Q: What does PBE0@PBE give for RbLaF4 (rubidium lanthanum fluoride) (R-3m, No. 166) (-0.8% isotropic strain within the (0001) plane) (remark: doubtful: the result may have an error that comes from the set-up or the analysis)?
A: The computed minimum vertical band gap is 11.61 eV.

Q: What does PBE give for Ti7Cu3Al4 (P4mm)?
A: The formation energy per atom is -0.27 eV per atom.